Calculated properties

Within Boltzmann equation in the hybrid HSE06, zinc manganese tungsten nitride (ZnMn2WN4) (I-42m) (temperature: 300) is found to have a mean ratio of phonon linewidth to phonon frequency at 300 K from the Boltzmann equation with HSE06 force constants of 0.71 % and a coherence fraction κ_C/κ_L at 300 K (HSE06, BTE) of 0.45 %.

gadolinium pyrosilicate (Gd2Si2O7) (C2/m) (temperature: 300) was studied in Boltzmann equation in the hybrid HSE06, where its mean ratio of phonon linewidth to phonon frequency at 300 K from the Boltzmann equation with HSE06 force constants equals 1.89 % and its coherence fraction κ_C/κ_L at 300 K (HSE06, BTE) equals 3.46 %.